Formula  Symmetry  Method  Result  expt.
Rb2VO(P2O7)  P212121  HSE  theoretical electronic band gap 4.37 eV  -
cubic SnPdMgLi  F-43m  r²SCAN  DOS(EF) (with SOC) 0.26 per eV per atom  -
tetragonal AlAu2Sc3  P4/mmm  r²SCAN  bulk modulus B 101 GPa  -
monoclinic Bi4Au3Pd2  C2/m  r²SCAN  optical absorption per unit volume of a small spherical particle in water between 400 and 700 nm 14 μm²/μm³; optical absorption per unit volume of a small spherical particle in water between 700 and 1350 nm 4.4 μm²/μm³  -
orthorhombic MgBa4SbO8  Cmmm  r²SCAN  saturation magnetization 0.052 T; spin polarisation at the Fermi level -100 %  -
monoclinic Ir2Co3  C2/m  r²SCAN  shortest Co–Co distance 2.55 Å; nearest-neighbour bond length d(Co–Ir) 2.56 Å  -
rhombohedral CrNaSe2  R-3m  r²SCAN  magnetic ordering (Curie) temperature 78 K; MFA critical temperature Tc 232 K; ΘCW 232 K; spin-wave bandwidth 64 meV  Curie-Weiss temperature 130 K
monoclinic Mn10MgN8  C2/m  r²SCAN  average Bader volume per Mg atom 5.0 Å³; average Bader volume per Mn atom 10.3 Å³; average Bader volume per N atom 11.0 Å³  -
tetragonal Ag2Cs3Br6  I4/mmm  r2SCAN+rVV10  plasma frequency ωp 1.91 eV; Fermi velocity vF (rms) 6.03 ×10⁵ m/s; figure of merit ρ0λ 81.8 ×10⁻¹⁶ Ω m²; min. plasma freq. 0.02 eV; maximum Drude plasma frequency 2.33 eV; ρλ product along the best axis 54.6 ×10⁻¹⁶ Ω m²  -
Hf4PTe5  C2/m  r2SCAN+rVV10  electric field gradient Vzz at P -1.31 ×10²¹ V/m²; P-site field-gradient asymmetry parameter 0.07  -
rhombohedral Pt4Ru  R-3m  r²SCAN  N(EF) 1.38 per eV per atom  -
orthorhombic Mn3Sr4O10  Cmce  r2SCAN+U  density-of-states mass of conduction electrons 14 m_e; effective DOS Nc (T = 300 K) 1.3e+21 per cm³; separation between the lowest conduction band and the next one of the same spin 0.00 eV; hole effective mass 20 m_e; hole DOS effective mass 15 m_e; valence band effective density of states Nv at 300 K 1.5e+21 per cm³  -
rhombohedral NbLi2Br6  R-3  r2SCAN+rVV10 shifted to the HSE06 gap  long-wavelength limit of the optical refractive index n∞ 2.14; high-frequency dielectric constant 4.57; n(589 nm) 2.01; optical anisotropy Δn in the long-wavelength limit 0.081; birefringence at 589 nm 0.210; direct absorption onset at α = 1 μm⁻¹ 1.42 eV  -
monoclinic SrBa5  Cm  r²SCAN  mean Bader effective charge QB of Ba 0.17 e; mean Bader effective charge QB of Sr -0.47 e  -
tetragonal Al2FeMgLa  P4/mmm  r²SCAN  nearest-neighbour bond length d(Fe–Al) 2.33 Å; nearest-neighbour bond length d(Mg–Fe) 2.41 Å; nearest-neighbour bond length d(La–Mg) 3.29 Å  -
orthorhombic Ga2CuMgSr  Imm2  r²SCAN  spectral reflectance R(λ) at 450 nm 56 %; spectral reflectance R(λ) at 550 nm 60 %; spectral reflectance R(λ) at 633 nm 55 %; spectral reflectance R(λ) at 650 nm 55 %  -
monoclinic USr2Na3S6  C2/m  r2SCAN+rVV10  mean atomic volume 24.3 Å³ per atom  -
C15 Fe2Np  Fd-3m  r²SCAN  imaginary part of the interband dielectric function at 3 eV 20; imaginary part of the interband dielectric function at 5 eV 9.0  -
V2CrIr5  Pbam  r²SCAN  maximum spin moment within an atomic sphere 2.63 μB; energy of the most stable non-altermagnetic spin configuration with respect to the most stable altermagnetic one -50 meV per magnetic atom  -
orthorhombic Ir2CoMo  Cmcm  r²SCAN  bulk modulus B 303 GPa  -
triclinic Pr6Si4S17  P-1  r²SCAN  average Bader volume per Pr atom 20.1 Å³; average Bader volume per Si atom 5.4 Å³; average Bader volume per S atom 29.4 Å³  -
MgAg2Zn10  Fmmm  r²SCAN  ħω_p (intraband, unscreened) 6.31 eV; minimum unscreened ħω_p over polarizations 5.62 eV; lowest bulk plasmon energy 10.72 eV; plasmonic quality factor −ε1/ε2 at 633 nm 1.1; solar energy absorption of an opaque layer 20 %; daylight transmission at 10 nm thickness 15 %  -
orthorhombic Bi3ScBa3  Cmce  r2SCAN+rVV10  effective hole mass along the crystallographic c axis 0.45 m_e; hole effective mass along [010] 1.1 m_e; mh* (∥ a) 3.2 m_e  -
orthorhombic GaTaZr  Fmmm  r²SCAN  theoretical electronic band gap 0.00 eV  -